Simulation summary

| crystal | space group | system | functional | remark | result |
|---|---|---|---|---|---|
| Rh | Fm-3m | (111) cleavage through a layer of interstitial H, hydrogen sheet concentration 5.33/nm², equivalent to 1 in every 3 primitive planar cells, neutral supercell, split at an interlayer distance of 2.19 Å | r2SCAN+rVV10 on r2SCAN geometries | not checked against measurements; r2SCAN probably overstates the clean faces' magnetism | ideal work of separation to form two relaxed surfaces 4.60 J/m^2 |
| TaN | Fm-3m | cleavage along the (111) plane, complementary Ta- and N-terminated surfaces, initial interplanar distance 1.27 Å at the cleavage plane | r2SCAN | not checked against measurements; in r2SCAN the structure is unstable, or nearly so, even before it's strained; may depend on the slab's thickness; the slab may have begun to change phase, so it may depend on the thickness; the clean faces are a reconstruction, which may need heat to form; the slab has begun to turn into another phase | relaxed W_sep (1×1 cell, total for the two surfaces) 2.67 J/m^2 |
| Cu | Fm-3m | cleavage through a sheet of Ir on Cu sites in the (100) plane, 3.92 Ir per nm² or 1 per 4 primitive cells of the plane, neutral cell, cut between atomic planes 1.79 Å apart | RPBE on rescaled r2SCAN geometries | not checked against measurements | ideal work of separation to form two relaxed surfaces 2.87 J/m^2 |
| TiO2 | P4_2/mnm | cleavage along the (001) plane, rutile phase, mixed Ti/O termination on both faces, cut through a 1.48 Å interlayer gap | r2SCAN+rVV10 on r2SCAN geometries | not checked against measurements; may depend on the slab's thickness | relaxed W_sep (1×1 cell, total for the two surfaces) 3.68 J/m^2 |
| Os | P6_3/mmc | cleavage along the (0001) plane, cut across the 2.16 Å interlayer gap | r2SCAN | not checked against measurements | relaxed W_sep (1×1 cell, total for the two surfaces) 6.45 J/m^2; unrelaxed cleavage energy (total for both faces) 6.67 J/m^2; peak tensile stress in unrelaxed cleavage 49.0 GPa; critical opening δc at peak cohesive stress 0.45 Å; unrelaxed cleavage energy per broken bond 0.90 eV |
| CuBe | Pm-3m | cleavage along the (211) plane, cleavage across an interplanar gap of 1.09 Å, exposing Cu and Be atoms on each side | PBEsol on rescaled r2SCAN geometries | not checked against measurements | relaxed W_sep (1×1 cell, total for the two surfaces) 4.50 J/m^2; unrelaxed cleavage energy (total for both faces) 4.88 J/m^2; maximum traction under rigid separation (estimated at the r2SCAN peak-traction opening) 28.9 GPa |
| ZrO2 | P4_2/nmc | cleavage along the (101) plane, tetragonal structure, cut between atomic planes 1.17 Å apart, O-terminated on both sides | HSE06 on r2SCAN geometries | not checked against measurements | relaxed W_sep (1×1 cell, total for the two surfaces) 2.37 J/m^2 |
| AlN | P6_3mc | cleavage along the (10-14) plane, wz, cut across an interplanar spacing of 0.38 Å, Al outermost on each side | PBEsol on rescaled r2SCAN geometries | not checked against measurements; may be of another magnetic state; the clean faces are a reconstruction, which may need heat to form; may depend on the slab's thickness | relaxed W_sep (1×1 cell, total for the two surfaces) 5.80 J/m^2 |
| IrSi | Pnma | cleavage along the (101) plane, MnP-type cell with c > a > b, cleaved at a 0.98 Å layer spacing, leaving Si atoms topmost on each face | RPBE on rescaled r2SCAN geometries | not checked against measurements | relaxed W_sep (1×1 cell, total for the two surfaces) 3.30 J/m^2; unrelaxed cleavage energy (total for both faces) 3.98 J/m^2; maximum traction under rigid separation (estimated at the r2SCAN peak-traction opening) 32.1 GPa |
| ZrB2 | P6/mmm | cleavage along the (10-10) plane, structure type: AlB2, bulk layer spacing at the cut: 0.91 Å, terminations of the two faces: B/Zr | RPBE on rescaled r2SCAN geometries | not checked against measurements; may be of another magnetic state | relaxed W_sep (1×1 cell, total for the two surfaces) 7.23 J/m^2; unrelaxed cleavage energy (total for both faces) 8.25 J/m^2; maximum traction under rigid separation (estimated at the r2SCAN peak-traction opening) 50.8 GPa |
| V2AlC | P6_3/mmc | cleavage along the (0001) plane, MAX phase, separated at the V–Al interplanar gap (2.15 Å) | r2SCAN+rVV10 on r2SCAN geometries | not checked against measurements; r2SCAN probably overstates the clean faces' magnetism | relaxed W_sep (1×1 cell, total for the two surfaces) 5.44 J/m^2; unrelaxed cleavage energy (total for both faces) 5.48 J/m^2; maximum traction under rigid separation (estimated at the r2SCAN peak-traction opening) 32.6 GPa |